Computed values

r2SCAN+U run on SrMo(BO₃)₂ [R3̄] finished: Bader partial charge averaged over Sr sites = 1.69 e, Bader partial charge averaged over Mo sites = 2.47 e, Bader partial charge averaged over B sites = 2.42 e, Bader partial charge averaged over O sites = -1.50 e
r2SCAN run on SrMgCu₂Zn₂ [P3̄m1] finished: ε_2^inter(3 eV) = 11, ε_2^inter(5 eV) = 3.7